formula  case  theory  remark  result
In-Ga-Zn oxide (amorphous, 1:2:1 metal atomic ratio)  O atom (neighbours Ga at 1.85 Å (which has 4 O), Ga at 1.95 Å (4 O), Ga at 1.97 Å (4 O); 2.09 Å from the defect) at an O vacancy (charge +2; the missing O was bonded to 2 Ga and 1 Zn; nearest metals Ga at 1.9 Å, Zn at 2.3 Å, Ga at 2.6 Å, Zn at 3.2 Å and Zn at 3.2 Å)  LAK with a full core hole on r2SCAN geometries  such values missed their lab check; a learned potential made the glass  O K-edge NEXAFS onset shift referenced to the same atom without the defect -0.79 eV; defect-induced shift of the same atom's O K-edge absorption centroid -0.27 eV
In-Ga-Zn oxide (amorphous, 4:1:1 metal atomic ratio)  O atom (neighbours In at 2.09 Å (which has 5 O), In at 2.10 Å (5 O), In at 2.13 Å (5 O), In at 2.26 Å (5 O); 2.72 Å from the defect) at an O vacancy (charge 0; the missing O was bonded to 3 In and 2 Zn; nearest metals In at 1.5 Å, In at 2.3 Å, In at 2.4 Å, Zn at 2.4 Å and Zn at 2.5 Å)  r2SCAN with half a core hole  such values missed their lab check; a learned potential made the glass  O K-edge NEXAFS onset shift referenced to the same atom without the defect -0.35 eV; defect-induced shift of the same atom's O K-edge absorption centroid -0.14 eV
In-Ga-Zn oxide (amorphous, 2:2:1 metal atomic ratio)  O atom (of a hydroxyl; neighbours Ga at 1.88 Å (which has 4 O), Ga at 1.96 Å (4 O); H at 0.991 Å; 0.99 Å from the defect) at interstitial H (charge +1; as a hydroxyl; nearest metals Ga at 2.4 Å, Ga at 2.4 Å, In at 2.9 Å, In at 3.1 Å and Ga at 3.1 Å)  r2SCAN with half a core hole  such values missed their lab check; a learned potential made the glass  O K-edge NEXAFS onset shift referenced to the same atom without the defect 2.34 eV; defect-induced shift of the same atom's O K-edge absorption centroid 1.38 eV
amorphous In-Ga-O with In:Ga = 1:1  O atom (neighbours Ga at 1.90 Å (which has 3 O), In at 2.10 Å (6 O), In at 2.17 Å (6 O); 2.13 Å from the defect) at an O vacancy (charge 0; the missing O was bonded to 1 In and 2 Ga; nearest metals Ga at 1.5 Å, Ga at 1.7 Å, In at 2.3 Å, In at 3.5 Å and In at 3.6 Å)  r2SCAN with a full core hole  such values missed their lab check; a learned potential made the glass  O K-edge NEXAFS onset shift referenced to the same atom without the defect -1.01 eV; defect-induced shift of the same atom's O K-edge absorption centroid -0.19 eV
amorphous Ga-Zn-O with Ga:Zn = 2:1  O atom (of a hydroxyl; neighbours Ga at 1.85 Å (which has 4 O), Ga at 2.09 Å (5 O); H at 0.987 Å; 0.99 Å from the defect) at interstitial H (charge +1; as a hydroxyl; nearest metals Ga at 2.3 Å, Ga at 2.4 Å, Ga at 2.6 Å, Zn at 2.6 Å and Zn at 3.0 Å)  r2SCAN with half a core hole  such values missed their lab check; a learned potential made the glass  O K-edge NEXAFS onset shift referenced to the same atom without the defect 1.19 eV; defect-induced shift of the same atom's O K-edge absorption centroid 0.73 eV
amorphous In-Ga-O with In:Ga = 2:1  O atom (of those within 4 Å) whose 1s level changes most at an O vacancy (charge +2)  r2SCAN with half a core hole  such values missed their lab check; a learned potential made the glass; some sites aren't minima in HSE06; some sites include a lasting rearrangement of the glass  shift of the O K-edge absorption onset relative to the same atom without the defect, mean over the 5 sites bonded to 3 In -0.44 eV; O K-edge onset shift relative to the same atom without the defect, averaged over the 6 sites bonded to 3 In and 1 Ga 0.01 eV; O K-edge onset shift relative to the same atom without the defect, averaged over the 4 sites bonded to 1 In and 2 Ga 0.30 eV; site-averaged oxygen K-edge X-ray absorption centroid shift (35 sites, each referenced to the same atom without the defect) -0.17 eV; change in centroid energy of an atom's O K-edge absorption on introducing the defect, lowest of 35 sites -1.04 eV; highest value over 35 sites of the oxygen K-edge X-ray absorption centroid shift, referenced to the same atom without the defect 0.40 eV
underdense amorphous InGaZnO₄ of density 5.53 g/cm³  O atom (of a hydroxyl; neighbours Ga at 1.91 Å (which has 4 O), In at 2.08 Å (5 O); H at 0.989 Å; 0.99 Å from the defect) at interstitial H (charge +1; as a hydroxyl; nearest metals Ga at 2.4 Å, Ga at 2.5 Å, In at 2.7 Å, Ga at 2.8 Å and In at 3.5 Å)  r2SCAN with half a core hole  such values missed their lab check; a learned potential made the glass  O K-edge NEXAFS onset shift referenced to the same atom without the defect 1.38 eV; defect-induced shift of the same atom's O K-edge absorption centroid 1.33 eV
amorphous In-Ga-Zn oxide (In:Ga:Zn = 2:3:1)  O atom (neighbours Ga at 1.81 Å (which has 4 O), Zn at 1.90 Å (4 O), Zn at 2.00 Å (3 O); 3.02 Å from the defect) at an O vacancy (charge 0; the missing O was bonded to 2 In, 1 Ga and 1 Zn; nearest metals Zn at 1.4 Å, In at 1.8 Å, In at 2.3 Å, Ga at 2.7 Å and Ga at 3.8 Å)  LAK with a full core hole on r2SCAN geometries  such values missed their lab check; a learned potential made the glass  O K-edge NEXAFS onset shift referenced to the same atom without the defect -0.48 eV; defect-induced shift of the same atom's O K-edge absorption centroid 0.04 eV
In-Ga-Zn oxide (amorphous, 3:2:1 metal atomic ratio)  O atom (of a hydroxyl; neighbours Ga at 2.05 Å (which has 6 O), In at 2.26 Å (5 O), In at 2.54 Å (5 O); H at 0.984 Å; 0.98 Å from the defect) at interstitial H (charge +1; as a hydroxyl; nearest metals Ga at 2.4 Å, In at 2.6 Å, Zn at 2.6 Å, Ga at 2.8 Å and In at 3.1 Å)  r2SCAN with a full core hole  such values missed their lab check; a learned potential made the glass  O K-edge NEXAFS onset shift referenced to the same atom without the defect 1.72 eV; defect-induced shift of the same atom's O K-edge absorption centroid 0.76 eV
amorphous In-Ga-Zn oxide (In:Ga:Zn = 2:1:3)  O atom (neighbours Ga at 1.79 Å (which has 4 O), In at 2.13 Å (5 O), In at 2.17 Å (4 O); 2.68 Å from the defect) at an O vacancy (charge 0; the missing O was bonded to 1 In, 2 Ga and 1 Zn; nearest metals Ga at 1.5 Å, In at 1.9 Å, Zn at 2.0 Å, Ga at 2.4 Å and In at 3.2 Å)  r2SCAN with half a core hole  such values missed their lab check; a learned potential made the glass  O K-edge NEXAFS onset shift referenced to the same atom without the defect -0.11 eV; defect-induced shift of the same atom's O K-edge absorption centroid -0.45 eV
amorphous In-Ga-Zn oxide (In:Ga:Zn = 2:1:2)  O atom (of a hydroxyl; neighbours Zn at 1.99 Å (which has 4 O), Ga at 2.05 Å (6 O), Zn at 2.08 Å (5 O); H at 0.969 Å; 0.97 Å from the defect) at interstitial H (charge +1; as a hydroxyl; nearest metals Zn at 2.3 Å, Ga at 2.5 Å, Zn at 2.5 Å, In at 2.7 Å and Ga at 2.9 Å)  r2SCAN with half a core hole  such values missed their lab check; a learned potential made the glass  O K-edge NEXAFS onset shift referenced to the same atom without the defect 1.79 eV; defect-induced shift of the same atom's O K-edge absorption centroid 1.23 eV
amorphous In-Ga oxide (In:Ga = 1:5)  O atom (of a hydroxyl; neighbours Ga at 1.87 Å (which has 5 O), In at 2.19 Å (6 O); H at 1.040 Å; 1.04 Å from the defect) at interstitial H (charge +1; as a hydroxyl; nearest metals Ga at 2.3 Å, Ga at 2.5 Å, In at 2.5 Å, Ga at 2.6 Å and Ga at 3.0 Å)  r2SCAN with a full core hole  such values missed their lab check; a learned potential made the glass  O K-edge NEXAFS onset shift referenced to the same atom without the defect 0.51 eV; defect-induced shift of the same atom's O K-edge absorption centroid 1.13 eV
In-Ga-Zn oxide (amorphous, 2:1:1 metal atomic ratio)  O atom (neighbours Ga at 1.85 Å (which has 3 O), Zn at 1.93 Å (5 O), In at 2.07 Å (5 O); 2.33 Å from the defect) at an O vacancy (charge 0; the missing O was bonded to 1 In and 2 Ga; nearest metals Ga at 1.1 Å, Ga at 1.7 Å, In at 2.6 Å, In at 3.0 Å and Zn at 3.3 Å)  LAK with a full core hole on r2SCAN geometries  such values missed their lab check; a learned potential made the glass  O K-edge NEXAFS onset shift referenced to the same atom without the defect -1.15 eV; defect-induced shift of the same atom's O K-edge absorption centroid 0.52 eV
amorphous Ga-Zn-O with Ga:Zn = 1:1  O atom (of a hydroxyl; neighbours Ga at 1.87 Å (which has 4 O), Ga at 2.06 Å (5 O); H at 0.972 Å; 0.97 Å from the defect) at interstitial H (charge +1; as a hydroxyl; nearest metals Ga at 2.4 Å, Ga at 2.4 Å, Ga at 2.9 Å, Ga at 3.1 Å and Ga at 3.7 Å)  r2SCAN with a full core hole  such values missed their lab check; a learned potential made the glass  O K-edge NEXAFS onset shift referenced to the same atom without the defect 1.74 eV; defect-induced shift of the same atom's O K-edge absorption centroid 0.68 eV
amorphous In-Zn oxide (In:Zn = 5:1)  O atom (neighbours In at 2.08 Å (which has 5 O), Zn at 2.11 Å (4 O), In at 2.20 Å (5 O), In at 2.36 Å (6 O); 2.85 Å from the defect) at an O vacancy (charge 0; the missing O was bonded to 2 In and 1 Zn; nearest metals Zn at 1.7 Å, In at 2.1 Å, In at 2.5 Å, Zn at 2.7 Å and In at 3.0 Å)  r2SCAN with half a core hole  such values missed their lab check; a learned potential made the glass; it may ionize in a larger cell  O K-edge NEXAFS onset shift referenced to the same atom without the defect -0.27 eV; defect-induced shift of the same atom's O K-edge absorption centroid -0.26 eV
amorphous Ga2O3  O atom (neighbours Ga at 1.85 Å (which has 4 O), Ga at 1.91 Å (5 O), Ga at 1.96 Å (5 O); 2.31 Å from the defect) at an O vacancy (charge +2; the missing O was bonded to 4 Ga; nearest metals Ga at 2.1 Å, Ga at 2.2 Å, Ga at 2.3 Å, Ga at 2.5 Å and Ga at 3.4 Å)  r2SCAN with half a core hole  such values missed their lab check; a learned potential made the glass  O K-edge NEXAFS onset shift referenced to the same atom without the defect 0.33 eV; defect-induced shift of the same atom's O K-edge absorption centroid -0.08 eV
amorphous In-Zn-O with In:Zn = 2:1  O atom (neighbours In at 2.04 Å (which has 4 O), In at 2.10 Å (5 O), In at 2.34 Å (5 O), In at 2.47 Å (6 O); 2.39 Å from the defect) at an O vacancy (charge +2; the missing O was bonded to 3 In and 1 Zn; nearest metals In at 2.3 Å, In at 2.3 Å, In at 2.6 Å, Zn at 2.7 Å and In at 3.3 Å)  r2SCAN with half a core hole  such values missed their lab check; a learned potential made the glass; includes a lasting rearrangement of the glass  O K-edge NEXAFS onset shift referenced to the same atom without the defect -0.20 eV; defect-induced shift of the same atom's O K-edge absorption centroid -0.34 eV
In-Ga-Zn oxide (amorphous, 1:1:2 metal atomic ratio)  O atom (of a hydroxyl; neighbours Zn at 1.96 Å (which has 4 O), Zn at 2.00 Å (5 O), In at 2.29 Å (6 O); H at 1.020 Å; 1.02 Å from the defect) at interstitial H (charge +1; as a hydroxyl; nearest metals Zn at 2.4 Å, Zn at 2.4 Å, Zn at 2.5 Å, In at 2.7 Å and Zn at 2.8 Å)  LAK with a full core hole on r2SCAN geometries  such values missed their lab check; a learned potential made the glass; includes a lasting rearrangement of the glass  O K-edge NEXAFS onset shift referenced to the same atom without the defect 1.57 eV; defect-induced shift of the same atom's O K-edge absorption centroid 1.13 eV
amorphous In-Zn-O with In:Zn = 1:5  O atom (neighbours Zn at 1.96 Å (which has 4 O), Zn at 1.97 Å (4 O), Zn at 2.08 Å (4 O), Zn at 2.18 Å (3 O); 2.72 Å from the defect) at an O vacancy (charge 0; the missing O was bonded to 4 Zn; nearest metals Zn at 1.4 Å, Zn at 1.7 Å, Zn at 2.1 Å, Zn at 2.5 Å and Zn at 3.6 Å)  LAK with a full core hole on r2SCAN geometries  such values missed their lab check; a learned potential made the glass  O K-edge NEXAFS onset shift referenced to the same atom without the defect 0.04 eV; defect-induced shift of the same atom's O K-edge absorption centroid -0.24 eV
amorphous In-Zn oxide (In:Zn = 1:1)  O atom (of those within 4 Å) whose 1s level changes most at an O vacancy (charge +2)  LAK with a full core hole on r2SCAN geometries  such values missed their lab check; a learned potential made the glass; some sites aren't minima in HSE06; some sites include a lasting rearrangement of the glass  maximum signed shift among 32 sites of the O K-edge NEXAFS onset from that of the same atom in the defect-free cell 0.70 eV; site-to-site variation in the shift of the oxygen K-edge onset (1σ, 32 sites) 0.42 eV; O K-edge onset shift relative to the same atom without the defect, averaged over the 9 sites bonded to 2 In and 2 Zn -0.26 eV; shift of the O K-edge absorption onset relative to the same atom without the defect, mean over the 4 sites bonded to 3 In -0.14 eV; O K-edge onset shift relative to the same atom without the defect, averaged over the 8 sites bonded to 3 In and 1 Zn -0.18 eV; O K-edge onset shift relative to the same atom without the defect, averaged over the 6 sites bonded to 1 In and 3 Zn -0.20 eV
In-Ga-Zn oxide (amorphous, 1:4:1 metal atomic ratio)  O atom (of a hydroxyl; neighbours Ga at 1.83 Å (which has 4 O), Zn at 2.01 Å (5 O); H at 1.008 Å; 1.01 Å from the defect) at interstitial H (charge +1; as a hydroxyl; nearest metals Ga at 2.3 Å, Ga at 2.4 Å, Zn at 2.5 Å, Zn at 2.6 Å and Ga at 3.1 Å)  LAK with a full core hole on r2SCAN geometries  such values missed their lab check; a learned potential made the glass  O K-edge NEXAFS onset shift referenced to the same atom without the defect 2.13 eV; defect-induced shift of the same atom's O K-edge absorption centroid 1.04 eV